Computed values

## HfTi2IrSi4 (Pm), +1.5% biaxial strain in the (001) plane
MACE-MPA-0 (machine-learned potential) results
mean atomic volume: 15.1 A^3/atom